Simulation summary

Formula; Space group; System; Method; Theoretical E_g [eV]; measured
AlV2C MAX phase; P6_3/mmc, #194; -0.5% equibiaxial strain in (10-10); HISS; 0.00; unstrained AlV2C (MAX phase, P63/mmc): band gap = 0 eV (a metal, no gap)
SnCdAg2STe3; Cm, #8; -3% strain along [010], no Poisson relaxation; r2SCANh; 0.75; -
SnTiBa2O6; Fm-3m, #225; -; GW (G₀W₀@r2SCAN); 4.89; -
LiAgB2S4; I-4; -; r2SCAN; 2.37; -
Hf3ZrSe8; P-3m1; at 1 GPa; r2SCAN; 0.54; -
NaLi2AgI4; I-42m; -; TPSSh; 4.15; -
Pd4PtNiMg6; I4/mmm, #139; -; PBEsol+DMFT; 0.00; -
Pt2ZrS2Te4; P3m1, #156; +1.5% equibiaxial strain in (0001); HSE06; 0.00; -